First-principles data

formula & space group & theory & result \\
\hline
Zr2Pt3Pd3 & Pmmm & DFT (r2SCAN) & volume 16.1 Å³/atom \\
Ag2CoAl3 & P3m1 & MACE-MPA-0 (machine-learned potential) & lowest optical phonon at the zone centre (negative if imaginary) 38.88 cm⁻¹ \\